Computed values

r2SCAN+rVV10 gives Ga2ZnAs2 in R3m a ΔH_f of -0.29 eV per atom.
r2SCAN+rVV10 predicts that AlNO4 in C2 has a magnetic moment per atom of 0.00 μB per atom.
DFT (r2SCAN) gives Ga2Mo3B4 in Pmmm a calculated VBM–CBM gap of 0.00 eV.
DFT (r2SCAN) gives CdPt2Ir2Th5 in P2/m an elastic shear modulus of 25 GPa and a Young's modulus of 70 GPa.
hybrid DFT (HSE06) gives Cs4Sn2Ge7 in Fmm2 a ΔH_f of -0.17 eV per atom.
DFT (r2SCAN) gives Co2Sn2Ge in P6/mmm (no spin) a calculated VBM–CBM gap of 0.00 eV.
DFT (r2SCAN) predicts that Zn2HfMg in Fm-3m has a cell volume per atom of 17.1 Å^3/atom.
DFT (r2SCAN) predicts that BN in P63mc has a density ρ of 3.50 g/cm3, a formation energy with respect to competing phases of 62 meV/atom and a crystal binding energy relative to isolated atoms of 6.81 eV per atom. As measured, BN (phase not stated) has a density of 2.25 g/cm³ (ceramic, 0 to 5% porosity). As measured, BN (zincblende, F-43m) has a cohesive energy of 6.8 eV per atom.
the RPA on formation and cohesion (on r2SCAN's orbitals) predicts that AlCuLa in P-62m has a formation energy in the random phase approximation of -0.38 eV per atom.
DFT (r2SCAN) predicts that TiWC2 in P63/mmc has a K_0 of 330 GPa.
DFT (r2SCAN) predicts that double hexagonal close-packed La has a density ρ of 6.19 g/cm3, a crystal binding energy relative to isolated atoms of 3.93 eV per atom and a density of states at the Fermi level of 1.625 per eV per atom. When La (P63/mmc) is measured, the density is 6.17 g/cm³ (α, 300 K) and the cohesive energy is 431 kJ/mol, or 4.467 eV per atom (atomisation enthalpy).
r2SCAN+U predicts that 4H-MnBaO3 has a density ρ of 6.26 g/cm3 and a formation energy with respect to competing phases of 10 meV/atom. As measured, MnBaO3 (β, hexagonal, P63/mmc) has a density of 6.11 g/cm³ (X-ray density).